Relaxed structures from a DFT study of these cases:
- the reaction CuCl2* + TMEDA(g) → CuCl2(TMEDA)* (TMEDA = tetramethylethylenediamine) at a top Cu atom (originally bonded to 3 O) on bare CuO(111)
- the reaction CuCl2(TMEDA)* + 2 H* (on O) → Cu vacancy holding 2 H + CuCl2(TMEDA)(g) (TMEDA = tetramethylethylenediamine) at a top Cu atom (originally bonded to 3 O) on bare CuO(111)
- the reaction Cu* + 2 HCl(g) + TMEDA(g) → Cu vacancy holding 2 H + CuCl2(TMEDA)(g) (TMEDA = tetramethylethylenediamine) at a top Cu atom (originally bonded to 3 O) on bare CuO(111)
- the etch reaction CuO(s) + 2 HCl(g) + TMEDA(g) → CuCl2(TMEDA)(g) + H2O(g) (TMEDA = tetramethylethylenediamine) of bulk CuO (P21/c)
- a top Cu atom (originally bonded to 3 O) carrying 2 Cl (the surface has 2 H on its O atoms) on bare CuO(111)
- a top Cu atom (originally bonded to 3 O) carrying 2 Cl and 1 TMEDA (the surface has 2 H on its O atoms; TMEDA = tetramethylethylenediamine) on bare CuO(111)

They can include metastable forms and reference structures, such as a clean host or a free molecule. Learned potentials proposed many of the starting structures, and made any amorphous part.

A slab (C6Cl2Cu64H18N2O64), relaxed in r2SCAN+rVV10 with the first 32 atoms held:
156
Lattice="11.4928 0 0 -4.6043 12.0532 0 0 0 27.5" pbc="T T F"
O -0.957 4.084 6
O 1.908 4.104 6.036
O 4.789 4.084 6
O 7.654 4.104 6.036
O -3.258 10.11 6.002
O -0.391 10.13 6.024
O 2.489 10.11 6.002
O 5.355 10.13 6.024
Cu 0.477 5.282 6.406
Cu 3.379 5.284 6.414
Cu 6.224 5.282 6.406
Cu 9.125 5.284 6.414
Cu -1.823 11.306 6.404
Cu 1.077 11.31 6.412
Cu 3.924 11.306 6.404
Cu 6.823 11.31 6.412
Cu 1.653 2.388 6.542
Cu 4.533 2.367 6.522
Cu 7.399 2.388 6.542
Cu 10.28 2.367 6.522
Cu -0.644 8.418 6.542
Cu 2.236 8.392 6.523
Cu 5.103 8.418 6.542
Cu 7.982 8.392 6.523
O 1.373 0.529 6.86
O 4.236 0.52 6.859
O 7.12 0.529 6.86
O 9.982 0.52 6.859
O 1.934 6.548 6.859
O 7.68 6.548 6.859
O -0.93 6.558 6.861
O 4.816 6.558 6.861
O 4.577 2.577 8.44
O 10.322 2.586 8.442
O 2.293 8.608 8.439
O 8.043 8.606 8.44
O 1.679 2.561 8.465
O 7.429 2.564 8.464
O -0.606 8.585 8.472
O 5.143 8.584 8.465
Cu 1.393 0.71 8.821
Cu 4.259 0.731 8.812
Cu 7.14 0.712 8.815
Cu 10.011 0.746 8.813
Cu -0.879 6.747 8.842
Cu 4.866 6.743 8.832
Cu 1.994 6.775 8.817
Cu 7.739 6.776 8.819
Cu 0.269 3.79 8.892
Cu 3.118 3.768 8.867
Cu 6.014 3.788 8.886
Cu 8.866 3.774 8.87
Cu -2.018 9.806 8.909
Cu 0.827 9.782 8.892
Cu 3.731 9.805 8.897
Cu 6.576 9.785 8.878
O 4.558 4.947 9.363
O -1.186 4.954 9.373
O 1.705 4.972 9.354
O 7.449 4.972 9.356
O -3.479 10.958 9.367
O -0.586 10.97 9.425
O 2.269 10.957 9.36
O 5.162 10.99 9.362
O 1.419 1.035 10.731
O 4.271 1.028 10.728
O 7.162 1.038 10.724
O 10.017 1.005 10.753
O 2.073 7.029 10.759
O 7.809 7.025 10.763
O -0.785 7.068 10.782
O 4.957 7.057 10.756
Cu -0.043 2.186 11.206
Cu 2.85 2.219 11.224
Cu 5.7 2.205 11.183
Cu 8.601 2.205 11.229
Cu 1.746 5.218 11.291
Cu 7.478 5.217 11.292
Cu -1.131 5.256 11.295
Cu 4.611 5.263 11.285
Cu -2.263 8.212 11.262
Cu 0.682 8.223 11.296
Cu 3.498 8.22 11.254
Cu 6.408 8.235 11.279
Cu 5.21 11.248 11.306
Cu -3.419 11.277 11.28
Cu 2.32 11.283 11.267
Cu -0.514 11.299 11.366
O 10.034 3.408 11.648
O 1.384 3.388 11.672
O 4.286 3.419 11.657
O 7.136 3.382 11.673
O 4.942 9.413 11.687
O 7.837 9.438 11.743
O -0.791 9.432 11.816
O 2.101 9.447 11.752
H -0.825 9.345 12.794
O -3.324 11.541 13.183
O 2.32 11.589 13.179
O -0.398 11.692 13.207
O -1.12 5.404 13.267
O 1.798 5.416 13.251
O 4.631 5.45 13.257
O 7.485 5.407 13.258
O 5.267 11.482 13.262
Cu 10.123 3.549 13.576
Cu 1.501 3.586 13.597
Cu 4.4 3.612 13.591
Cu 7.182 3.574 13.597
Cu 4.954 9.638 13.6
Cu -0.145 0.693 13.716
Cu 2.721 0.734 13.693
Cu 8.436 0.697 13.709
Cu 5.585 0.768 13.699
Cu 0.348 6.64 13.685
Cu 8.929 6.641 13.695
Cu 3.228 6.731 13.679
Cu 6.062 6.707 13.684
Cu -3.523 9.656 13.692
Cu 1.96 9.7 13.679
O 1.759 7.848 13.973
O 7.53 7.843 14.005
O -1.102 7.878 14.029
O 9.908 1.853 14.138
O 4.668 7.916 14.11
O 1.295 1.882 14.174
O 4.221 1.914 14.214
O 6.997 1.867 14.206
H -1.139 8.331 14.886
Cl -2.767 10.12 15.798
Cl 1.482 10.365 15.777
H 2.953 1.6 16.279
Cu -0.658 10.54 16.376
H 5.275 1.393 16.515
H 1.838 0.587 17.207
C 2.767 1.153 17.255
C 5.138 1.016 17.528
H 0.159 7.559 17.55
N 3.881 0.255 17.595
H 5.985 0.379 17.771
H 1.422 8.73 17.926
H 2.672 1.956 18.001
H -2.121 8.057 17.971
H 5.107 1.866 18.227
C 0.466 8.331 18.257
N -0.541 9.396 18.273
C -1.826 8.826 18.684
H -2.606 9.584 18.68
C -0.926 11.751 18.945
H 0.936 10.671 18.984
H -1.991 11.542 19.057
C -0.123 10.481 19.174
H 0.577 7.875 19.252
H 3.943 0.442 19.711
H -1.753 8.381 19.688
H -0.219 10.172 20.227

A slab (C6Cl2Cu64H18N2O64), relaxed in r2SCAN+rVV10 with the first 32 atoms held:
156
Lattice="11.4928 0 0 -4.6043 12.0532 0 0 0 27.5" pbc="T T F"
O -0.957 4.084 6
O 1.908 4.104 6.036
O 4.789 4.084 6
O 7.654 4.104 6.036
O -3.258 10.11 6.002
O -0.391 10.13 6.024
O 2.489 10.11 6.002
O 5.355 10.13 6.024
Cu 0.477 5.282 6.406
Cu 3.379 5.284 6.414
Cu 6.224 5.282 6.406
Cu 9.125 5.284 6.414
Cu -1.823 11.306 6.404
Cu 1.077 11.31 6.412
Cu 3.924 11.306 6.404
Cu 6.823 11.31 6.412
Cu 1.653 2.388 6.542
Cu 4.533 2.367 6.522
Cu 7.399 2.388 6.542
Cu 10.28 2.367 6.522
Cu -0.644 8.418 6.542
Cu 2.236 8.392 6.523
Cu 5.103 8.418 6.542
Cu 7.982 8.392 6.523
O 1.373 0.529 6.86
O 4.236 0.52 6.859
O 7.12 0.529 6.86
O 9.982 0.52 6.859
O 1.934 6.548 6.859
O 7.68 6.548 6.859
O -0.93 6.558 6.861
O 4.816 6.558 6.861
O 10.321 2.591 8.44
O 2.285 8.613 8.437
O 8.045 8.611 8.436
O 4.574 2.543 8.461
O 1.675 2.569 8.459
O 7.431 2.568 8.46
O -0.608 8.587 8.475
O 5.139 8.583 8.465
Cu 1.397 0.721 8.805
Cu 7.137 0.721 8.809
Cu 10.009 0.752 8.809
Cu -0.883 6.747 8.843
Cu 4.862 6.736 8.827
Cu 1.991 6.778 8.81
Cu 7.735 6.779 8.809
Cu 4.26 0.701 8.868
Cu 0.266 3.796 8.888
Cu 3.12 3.756 8.869
Cu 6.01 3.775 8.89
Cu 8.864 3.78 8.866
Cu -2.015 9.808 8.92
Cu 0.821 9.783 8.913
Cu 3.726 9.811 8.886
Cu 6.573 9.789 8.864
O 1.709 4.971 9.343
O 7.441 4.974 9.344
O -3.482 10.969 9.334
O 2.265 10.968 9.344
O 4.558 4.935 9.36
O -1.189 4.955 9.377
O 5.16 10.994 9.351
O -0.588 10.952 9.504
O 10.018 1.014 10.745
O 1.423 1.054 10.706
O 7.163 1.052 10.714
O 2.066 7.029 10.744
O 7.8 7.033 10.743
O 4.949 7.052 10.746
O 4.274 0.977 10.83
O -0.797 7.067 10.782
Cu -0.041 2.197 11.198
Cu 2.858 2.206 11.249
Cu 5.702 2.192 11.22
Cu 8.602 2.217 11.224
Cu 3.492 8.221 11.228
Cu -3.433 11.301 11.232
Cu 2.317 11.298 11.244
Cu 1.754 5.219 11.277
Cu 7.481 5.228 11.276
Cu -1.129 5.258 11.302
Cu 4.617 5.256 11.28
Cu -2.276 8.21 11.254
Cu 0.674 8.214 11.297
Cu 6.394 8.24 11.252
Cu 5.2 11.254 11.292
Cu -0.547 11.244 11.503
O 1.393 3.391 11.667
O 4.291 3.413 11.67
O 7.137 3.397 11.667
O 10.038 3.414 11.657
O 4.93 9.418 11.673
O 2.092 9.453 11.7
O 7.822 9.455 11.686
O -0.805 9.382 11.905
H -0.84 9.196 12.875
O -3.359 11.585 13.116
O 2.34 11.595 13.14
O 1.818 5.425 13.232
O 7.513 5.448 13.232
O 4.656 5.465 13.244
O 5.249 11.496 13.243
O -1.104 5.416 13.278
O -0.446 11.611 13.453
Cu 1.488 3.609 13.592
Cu 4.38 3.638 13.596
Cu 7.224 3.624 13.586
Cu 10.116 3.561 13.586
Cu -3.552 9.693 13.606
Cu 2.024 9.702 13.618
Cu 4.95 9.653 13.585
Cu -0.176 0.719 13.694
Cu 8.419 0.717 13.68
Cu 2.666 0.783 13.728
Cu 5.581 0.798 13.729
Cu 0.372 6.644 13.686
Cu -2.533 6.675 13.705
Cu 3.254 6.739 13.656
Cu 6.086 6.734 13.659
O 1.787 7.855 13.927
O 7.551 7.884 13.972
O 9.88 1.865 14.142
O -1.053 7.889 14.113
O 4.685 7.93 14.098
O 1.236 1.922 14.19
O 7.02 1.922 14.164
O 4.163 1.956 14.22
H -1.04 8.247 15.015
Cu -0.605 11.04 15.401
Cl -2.748 10.239 15.614
Cl 1.602 10.345 15.703
H 4.767 1.661 16.49
H 2.442 1.191 16.732
H -1.409 6.779 16.831
H 5.995 0.512 17.053
H 0.876 7.312 17.109
H -2.666 7.989 17.139
C 5.018 0.939 17.268
N -0.614 11.925 17.284
C -1.72 7.585 17.5
N -0.698 8.626 17.51
C 2.695 0.528 17.561
H -2.701 11.846 17.662
C 0.58 8.03 17.876
H 1.363 8.783 17.924
H 5.044 1.441 18.244
H -2.145 9.9 18.271
H 0.787 10.732 18.261
C -1.09 9.682 18.443
C -0.272 10.967 18.371
H 2.772 1.114 18.486
H -1.872 7.148 18.503
H 0.52 7.511 18.849
H -0.388 11.502 19.324
H -1.013 9.312 19.483

A slab (C6Cl2Cu64H18N2O64), relaxed in r2SCAN+rVV10 with the first 32 atoms held:
156
Lattice="11.4928 0 0 -4.6043 12.0532 0 0 0 27.5" pbc="T T F"
O -0.957 4.084 6
O 1.908 4.104 6.036
O 4.789 4.084 6
O 7.654 4.104 6.036
O -3.258 10.11 6.002
O -0.391 10.13 6.024
O 2.489 10.11 6.002
O 5.355 10.13 6.024
Cu 0.477 5.282 6.406
Cu 3.379 5.284 6.414
Cu 6.224 5.282 6.406
Cu 9.125 5.284 6.414
Cu -1.823 11.306 6.404
Cu 1.077 11.31 6.412
Cu 3.924 11.306 6.404
Cu 6.823 11.31 6.412
Cu 1.653 2.388 6.542
Cu 4.533 2.367 6.522
Cu 7.399 2.388 6.542
Cu 10.28 2.367 6.522
Cu -0.644 8.418 6.542
Cu 2.236 8.392 6.523
Cu 5.103 8.418 6.542
Cu 7.982 8.392 6.523
O 1.373 0.529 6.86
O 4.236 0.52 6.859
O 7.12 0.529 6.86
O 9.982 0.52 6.859
O 1.934 6.548 6.859
O 7.68 6.548 6.859
O -0.93 6.558 6.861
O 4.816 6.558 6.861
O 10.317 2.587 8.441
O 2.288 8.611 8.439
O 8.047 8.617 8.433
O 4.566 2.548 8.463
O 1.669 2.569 8.461
O 7.423 2.563 8.461
O -0.606 8.581 8.47
O 5.144 8.588 8.461
Cu 1.402 0.718 8.809
Cu 7.136 0.711 8.806
Cu 10.015 0.746 8.81
Cu -0.892 6.748 8.845
Cu 4.856 6.747 8.818
Cu 1.976 6.788 8.821
Cu 7.737 6.79 8.812
Cu 4.262 0.703 8.869
Cu 0.261 3.797 8.885
Cu 3.112 3.761 8.863
Cu 6.004 3.779 8.878
Cu 8.855 3.776 8.856
Cu -2.01 9.802 8.933
Cu 0.819 9.778 8.91
Cu 3.729 9.807 8.888
Cu 6.579 9.792 8.868
O 4.551 4.945 9.337
O 1.701 4.981 9.342
O 7.437 4.981 9.325
O -3.477 10.968 9.348
O -1.2 4.952 9.364
O 2.266 10.955 9.354
O 5.161 10.99 9.357
O -0.584 10.959 9.471
O 1.438 1.046 10.715
O 7.176 1.036 10.709
O 10.037 0.999 10.749
O 7.804 7.05 10.747
O 4.925 7.067 10.736
O 4.285 0.949 10.839
O -0.81 7.044 10.784
O 2.018 7.059 10.774
Cu -0.022 2.189 11.191
Cu 2.876 2.196 11.237
Cu 5.711 2.178 11.198
Cu 8.612 2.203 11.208
Cu 4.615 5.264 11.245
Cu 3.464 8.227 11.242
Cu -3.408 11.291 11.247
Cu 2.327 11.285 11.248
Cu -1.143 5.239 11.28
Cu 1.739 5.237 11.268
Cu 7.484 5.236 11.252
Cu -2.256 8.24 11.291
Cu 6.388 8.24 11.254
Cu 0.6 8.262 11.311
Cu 5.216 11.242 11.297
Cu -0.54 11.168 11.488
O 4.305 3.415 11.631
O 7.145 3.393 11.638
O 10.048 3.386 11.644
O 1.411 3.399 11.656
O 4.914 9.411 11.688
O 7.797 9.462 11.708
O -0.83 9.358 11.847
O 2.069 9.445 11.776
O -3.3 11.572 13.139
O 2.393 11.627 13.141
O -1.111 5.349 13.244
O 1.819 5.472 13.226
O 4.668 5.475 13.205
O 7.507 5.451 13.199
O 5.297 11.481 13.253
O -0.362 11.616 13.442
Cu 10.14 3.506 13.573
Cu 1.533 3.627 13.572
Cu 4.408 3.648 13.552
Cu 7.245 3.63 13.557
Cu 6.106 6.747 13.648
Cu 4.974 9.643 13.596
Cu -3.457 9.67 13.613
Cu -0.119 0.696 13.699
Cu 8.478 0.719 13.691
Cu 2.726 0.773 13.69
Cu 5.633 0.827 13.692
Cu 3.284 6.712 13.684
Cu 2.016 9.805 13.654
Cu 0.324 6.541 13.78
Cu 8.956 6.6 13.783
O 7.584 7.876 13.992
O 1.296 1.929 14.131
O 4.684 7.92 14.128
O 9.943 1.83 14.184
O 7.075 1.933 14.156
O 4.204 1.969 14.167
O 1.761 7.884 14.192
O -1.07 7.412 14.688
H -1.103 8.374 14.783
H 1.737 8.03 15.152
Cu -0.491 11.16 15.391
Cl -2.519 10.134 15.597
Cl 1.742 10.39 15.786
H 4.872 1.861 16.285
H 2.569 1.404 16.474
H 6.09 0.766 16.962
C 5.107 1.205 17.12
N 4.085 0.134 17.201
H 1.979 0.049 17.435
C 2.769 0.79 17.353
H -1.258 7.055 17.361
H -2.524 8.263 17.553
H 0.985 7.577 17.812
N -0.577 8.953 17.904
C -1.583 7.902 17.965
H 5.113 1.779 18.056
H 2.773 1.426 18.247
H 1.473 9.182 18.342
H 0.857 11.127 18.348
C 0.682 8.438 18.412
H -2.069 10.302 18.385
C -0.202 11.38 18.411
C -1.025 10.122 18.646
H -1.752 7.557 19.002
H -0.323 12.045 19.278
H 0.599 8.108 19.464
H -1.007 9.92 19.736

A slab (C6Cl2Cu64H18N2O64), relaxed in r2SCAN+rVV10 with the first 32 atoms held:
156
Lattice="11.4928 0 0 -4.6043 12.0532 0 0 0 27.5" pbc="T T F"
O -0.957 4.084 6
O 1.908 4.104 6.036
O 4.789 4.084 6
O 7.654 4.104 6.036
O -3.258 10.11 6.002
O -0.391 10.13 6.024
O 2.489 10.11 6.002
O 5.355 10.13 6.024
Cu 0.477 5.282 6.406
Cu 3.379 5.284 6.414
Cu 6.224 5.282 6.406
Cu 9.125 5.284 6.414
Cu -1.823 11.306 6.404
Cu 1.077 11.31 6.412
Cu 3.924 11.306 6.404
Cu 6.823 11.31 6.412
Cu 1.653 2.388 6.542
Cu 4.533 2.367 6.522
Cu 7.399 2.388 6.542
Cu 10.28 2.367 6.522
Cu -0.644 8.418 6.542
Cu 2.236 8.392 6.523
Cu 5.103 8.418 6.542
Cu 7.982 8.392 6.523
O 1.373 0.529 6.86
O 4.236 0.52 6.859
O 7.12 0.529 6.86
O 9.982 0.52 6.859
O 1.934 6.548 6.859
O 7.68 6.548 6.859
O -0.93 6.558 6.861
O 4.816 6.558 6.861
O 4.568 2.579 8.441
O 10.315 2.586 8.444
O 2.288 8.612 8.438
O 8.039 8.612 8.439
O 1.672 2.565 8.465
O 7.421 2.571 8.461
O -0.611 8.585 8.473
O 5.139 8.586 8.464
Cu 1.383 0.714 8.82
Cu 4.249 0.732 8.813
Cu 7.132 0.719 8.808
Cu 10.002 0.744 8.817
Cu -0.883 6.746 8.843
Cu 4.861 6.748 8.833
Cu 1.991 6.78 8.817
Cu 7.734 6.782 8.818
Cu 0.261 3.791 8.894
Cu 3.11 3.772 8.865
Cu 6.006 3.794 8.883
Cu 8.859 3.777 8.869
Cu -2.022 9.809 8.91
Cu 0.822 9.784 8.89
Cu 3.727 9.807 8.899
Cu 6.571 9.787 8.884
O 2.263 10.964 9.35
O -1.194 4.953 9.378
O 1.697 4.977 9.353
O 4.55 4.951 9.36
O 7.442 4.977 9.351
O -3.483 10.961 9.369
O -0.591 10.972 9.43
O 5.157 10.986 9.373
O 1.4 1.043 10.729
O 4.249 1.031 10.73
O 7.14 1.05 10.712
O 9.996 1.003 10.757
O 2.073 7.038 10.758
O 7.799 7.033 10.761
O -0.79 7.065 10.783
O 4.954 7.063 10.756
Cu -0.065 2.186 11.214
Cu 2.829 2.226 11.222
Cu 5.679 2.214 11.175
Cu 8.582 2.208 11.227
Cu 2.292 11.297 11.249
Cu 1.736 5.228 11.288
Cu 7.468 5.223 11.284
Cu -1.139 5.254 11.299
Cu 4.6 5.27 11.281
Cu -2.265 8.208 11.265
Cu 0.674 8.226 11.292
Cu 3.498 8.234 11.265
Cu 6.395 8.247 11.283
Cu 5.185 11.239 11.318
Cu -3.419 11.285 11.28
Cu -0.529 11.299 11.372
O 1.363 3.398 11.671
O 4.265 3.427 11.652
O 7.117 3.388 11.667
O 10.014 3.407 11.666
O 4.936 9.409 11.742
O 7.848 9.44 11.74
O 2.077 9.461 11.734
O -0.798 9.43 11.824
H -0.835 9.353 12.802
O 2.289 11.617 13.148
O 1.78 5.435 13.247
O 7.48 5.408 13.248
O 5.231 11.526 13.244
O -3.352 11.55 13.182
O -0.427 11.7 13.218
O -1.124 5.42 13.269
O 4.618 5.45 13.256
Cu 1.478 3.603 13.593
Cu 4.376 3.613 13.586
Cu 7.164 3.581 13.588
Cu 10.102 3.563 13.592
Cu -0.179 0.711 13.739
Cu 8.41 0.717 13.715
Cu 2.691 0.754 13.686
Cu 5.554 0.782 13.688
Cu 0.344 6.671 13.675
Cu 3.219 6.731 13.692
Cu 6.047 6.697 13.679
Cu 8.923 6.656 13.68
Cu 2.122 9.703 13.657
Cu 4.941 9.674 13.713
Cu 7.727 9.683 13.661
O 7.51 7.833 14.01
O 1.764 7.878 13.99
O -1.112 7.91 14.055
O 1.27 1.902 14.169
O 4.194 1.92 14.203
O 6.963 1.879 14.201
O 9.875 1.878 14.194
O 4.665 7.889 14.151
H -1.107 8.253 14.956
Cl 2.728 10.305 15.754
Cl 7.137 10.386 15.75
Cu 4.937 10.242 16.111
H 5.847 7.131 16.404
H 3.483 7.439 16.628
H 8.881 1.24 16.882
H 6.976 8.136 17.307
H 11.126 0.715 17.426
C 6.024 7.611 17.367
H 7.552 0.224 17.453
C 3.669 7.835 17.626
N 4.94 8.565 17.616
C 8.54 0.605 17.701
H 2.846 8.501 17.873
N 4.88 11.543 17.871
C 10.79 0.058 18.228
H 6.07 6.845 18.156
H 6.932 11.33 18.349
H 3.702 7.011 18.355
H 8.481 1.205 18.62
H 3.34 10.441 18.727
C 5.152 9.287 18.879
C 4.403 10.611 18.909
H 6.224 9.465 18.983
H 10.712 0.635 19.161
H 4.844 8.674 19.74
H 4.499 11.067 19.907

A slab (C6Cl2Cu64H18N2O64), relaxed in r2SCAN+rVV10 with the first 32 atoms held:
156
Lattice="11.4928 0 0 -4.6043 12.0532 0 0 0 27.5" pbc="T T F"
O -0.957 4.084 6
O 1.908 4.104 6.036
O 4.789 4.084 6
O 7.654 4.104 6.036
O -3.258 10.11 6.002
O -0.391 10.13 6.024
O 2.489 10.11 6.002
O 5.355 10.13 6.024
Cu 0.477 5.282 6.406
Cu 3.379 5.284 6.414
Cu 6.224 5.282 6.406
Cu 9.125 5.284 6.414
Cu -1.823 11.306 6.404
Cu 1.077 11.31 6.412
Cu 3.924 11.306 6.404
Cu 6.823 11.31 6.412
Cu 1.653 2.388 6.542
Cu 4.533 2.367 6.522
Cu 7.399 2.388 6.542
Cu 10.28 2.367 6.522
Cu -0.644 8.418 6.542
Cu 2.236 8.392 6.523
Cu 5.103 8.418 6.542
Cu 7.982 8.392 6.523
O 1.373 0.529 6.86
O 4.236 0.52 6.859
O 7.12 0.529 6.86
O 9.982 0.52 6.859
O 1.934 6.548 6.859
O 7.68 6.548 6.859
O -0.93 6.558 6.861
O 4.816 6.558 6.861
O 4.573 2.574 8.441
O 10.32 2.592 8.438
O 2.291 8.608 8.439
O 8.044 8.61 8.44
O 1.676 2.557 8.468
O 7.426 2.564 8.463
O -0.608 8.587 8.472
O 5.144 8.584 8.463
Cu 1.391 0.706 8.83
Cu 4.256 0.728 8.816
Cu 7.137 0.712 8.814
Cu 10.01 0.751 8.804
Cu -0.881 6.748 8.841
Cu 4.864 6.744 8.832
Cu 1.991 6.776 8.818
Cu 7.738 6.779 8.818
Cu 0.267 3.791 8.891
Cu 3.115 3.765 8.867
Cu 6.01 3.789 8.884
Cu 8.862 3.777 8.865
Cu -2.019 9.807 8.918
Cu 0.826 9.783 8.894
Cu 3.73 9.805 8.894
Cu 6.577 9.787 8.878
O 7.445 4.974 9.349
O 5.162 10.993 9.343
O 4.553 4.947 9.361
O -1.189 4.955 9.369
O 1.704 4.971 9.354
O -3.479 10.955 9.388
O -0.586 10.969 9.436
O 2.267 10.957 9.362
O 1.416 1.03 10.746
O 4.264 1.026 10.735
O 7.153 1.038 10.722
O 10.012 1.012 10.736
O 2.067 7.033 10.761
O 7.805 7.027 10.762
O -0.788 7.066 10.781
O 4.954 7.059 10.756
Cu -0.048 2.184 11.209
Cu 2.847 2.219 11.231
Cu 5.693 2.207 11.18
Cu 8.596 2.206 11.22
Cu 3.491 8.23 11.248
Cu 1.748 5.22 11.29
Cu 7.477 5.215 11.283
Cu -1.128 5.253 11.289
Cu 4.608 5.268 11.285
Cu -2.264 8.205 11.273
Cu 0.674 8.224 11.299
Cu 6.402 8.244 11.265
Cu -3.416 11.273 11.307
Cu 2.295 11.287 11.269
Cu 5.191 11.252 11.278
Cu -0.524 11.295 11.379
O 10.03 3.407 11.648
O 1.381 3.391 11.674
O 4.282 3.426 11.656
O 7.131 3.381 11.662
O 4.936 9.414 11.672
O -0.798 9.427 11.83
O 7.849 9.43 11.761
O 2.077 9.454 11.754
H -0.832 9.351 12.808
O 1.807 5.419 13.248
O 7.5 5.391 13.245
O -3.36 11.525 13.224
O 5.229 11.539 13.198
O 2.289 11.599 13.181
O -0.428 11.689 13.227
O -1.099 5.406 13.258
O 4.637 5.465 13.268
Cu 1.492 3.588 13.594
Cu 4.397 3.621 13.589
Cu 7.173 3.567 13.585
Cu 10.113 3.554 13.576
Cu 4.942 9.694 13.606
Cu -0.183 0.701 13.735
Cu 2.689 0.741 13.697
Cu 8.406 0.712 13.709
Cu 5.55 0.772 13.695
Cu 0.366 6.647 13.672
Cu 8.953 6.632 13.675
Cu 3.242 6.734 13.707
Cu 6.073 6.695 13.691
Cu 2.127 9.682 13.687
Cu 7.724 9.654 13.692
O 7.546 7.799 14.015
O 1.775 7.854 13.99
O -1.087 7.888 14.053
O 1.267 1.891 14.166
O 4.194 1.921 14.189
O 6.959 1.87 14.2
O 9.872 1.872 14.163
O 4.699 7.932 14.219
H -1.083 8.23 14.954
Cl 2.75 10.141 15.803
Cl 6.991 10.174 15.783
Cu 4.883 9.302 15.938
H 5.588 6.405 16.266
H 3.314 6.896 16.578
H 6.851 7.402 17.001
C 5.889 6.922 17.179
N 4.878 7.944 17.503
H 8.836 0.754 17.556
C 3.556 7.299 17.562
H 2.79 8.029 17.812
H 11.108 0.208 17.968
H 5.976 6.188 17.991
H 2.95 11.676 17.989
H 3.555 6.489 18.304
N 4.901 10.957 18.256
C 3.932 12.044 18.276
H 6.964 10.696 18.611
C 6.202 11.471 18.656
C 5.223 8.562 18.801
H 6.297 8.755 18.786
H 3.402 9.701 18.933
C 4.472 9.85 19.096
H 8.467 0.459 19.274
H 5.035 7.834 19.605
H 6.174 11.883 19.681
H 4.599 10.083 20.17
